DFT-HSE06 run on C15 YbFe2 (space group Fd-3m), Zn substituting for Fe, 1 in 16 finished: density of states within about 0.4 eV of the Fermi level = 0.683 states/eV per atom, spin polarisation near the Fermi level = -73.25 %, net spin moment of the cell = 35.91 μB, largest spin moment on one atom = 2.801 μB
HISS run on TiNb2Mo5 (space group I4/mmm), vanadium on the titanium site, 1 of 4 replaced finished: density of states within about 0.4 eV of the Fermi level = 0.598 states/eV per atom